{"compound": "NbRuBa2O6", "space_group": "P4/mmm", "system": "uniaxial [110] strain of +3%", "method": "LDA", "D(E) averaged from about 0.2 eV below to about 0.2 eV above EF [states/eV per atom]": 0.433, "spin polarization near the Fermi level [%]": -5.47, "largest single-site spin moment (m_max) [μ_B]": 0.366}
{"compound": "Ta2WHfSi4", "space_group": "Pm", "method": "LDA", "D(E) averaged from about 0.2 eV below to about 0.2 eV above EF [states/eV per atom]": 0.473}
{"compound": "AuIn2Sn2Sb", "space_group": "R3m", "system": "+1.2% biaxial strain in the (0001) plane", "method": "PBEsol", "D(E) averaged from about 0.2 eV below to about 0.2 eV above EF [states/eV per atom]": 0.435, "mean biaxial stress (tension positive) [GPa]": 0.548}
{"compound": "Ti2MgO4", "space_group": "I4/mmm", "method": "PBE", "D(E) averaged from about 0.2 eV below to about 0.2 eV above EF [states/eV per atom]": 0.399, "spin polarization near the Fermi level [%]": 94.61, "largest single-site spin moment (m_max) [μ_B]": 0.914}
{"compound": "Al2AsN", "space_group": "P4/mmm", "method": "r²SCAN", "D(E) averaged from about 0.2 eV below to about 0.2 eV above EF [states/eV per atom]": 0.118}
{"compound": "WC-type niobium(III) nitride", "space_group": "P-6m2", "system": "(0001) biaxial strain, ε = -3%", "method": "PBEsol", "D(E) averaged from about 0.2 eV below to about 0.2 eV above EF [states/eV per atom]": 0.102, "strain energy per atom [meV atom⁻¹]": 50.28, "mean biaxial stress (tension positive) [GPa]": -26.05}
{"compound": "AlCoRuNb", "space_group": "P4mm", "system": "uniaxial [001] strain of -1%", "method": "PBEsol", "D(E) averaged from about 0.2 eV below to about 0.2 eV above EF [states/eV per atom]": 0.688, "average vF [10⁵ m/s]": 2.976, "strain energy per atom [meV atom⁻¹]": 1.226, "axial stress under uniaxial loading (tensile positive) [GPa]": -2.938}
{"compound": "GaAuMg", "space_group": "P-62m", "method": "PBEsol+U", "remark": "doubtful", "D(E) averaged from about 0.2 eV below to about 0.2 eV above EF [states/eV per atom]": 0.271}